We ran GGA-PBEsol on Sr2NiAuAl4 [Amm2] (-1% biaxial strain in the (001) plane) and found that its theoretical bandgap energy is 0.00 eV.

When BaHfAs2O8 [C2/m] is calculated with MACE-MPA-0 (machine-learned potential), the V/N is 16.7 Å³ per atom.

When Ga₅Pd₄Co [P4/mmm, #123] (fixed CoPd₄Al₅ cell) is calculated with GGA-PBEsol, the electronic density of states near the Fermi level (within about 0.2 eV) is 0.424 states/eV per atom, the spin polarization near EF is -4.87 % and the maximum atom-resolved spin moment is 0.681 Bohr magnetons.

When Be₂HgCdMg₄Se₈ [Pm, #6] is calculated with r²SCAN, the harmonic mean of the directional hole effective masses is 0.432 mₑ.

We ran r²SCAN on CrZr₈ [I4/mmm, #139] and found that its theoretical density is 6.622 g/cm3, its mean NN distance is 2.926 Å, its a is 10.87 Å, its lattice constant c is 3.316 Å and its avg. 1NN shell distance (Zr site) is 3.191 Å.

When In₄NP₂Sb [P3m1, #156] (ordered P3m1 structure with 40% unlike-atom pairs) is calculated with r²SCAN, the a is 4.106 Å, the lattice constant c is 13.75 Å, the theoretical density is 5.433 g/cm3 and the mean NN distance is 2.443 Å.

We ran GGA-PBEsol on SnCoRu₂ [F-43m, #216] (remark: doubtful) and found that its electronic density of states near the Fermi level (within about 0.2 eV) is 1.295 states/eV per atom and its spin polarization near EF is 0.23 %.

When In₇As₄Sb₃ [R3, #146] is calculated with PBEsol0, the theoretical smallest direct gap is 1.029 eV.